First-principles data

We ran DFT (PBEsol) on the (010) surface plane of MoW (Pmm2) (6.7 Å slab) and found that its computed band gap is 0.00 eV.